DFT results

Calculations on InMo6S8 Chevrel phase with r2SCAN yield a shear modulus of 19.9 GPa, a Young's modulus of 54.7 GPa, a Poisson ratio of 0.37, a density of 5.65 g/cm³, a hydrostatic bulk modulus of 70.0 GPa and a universal anisotropy index of 8.3.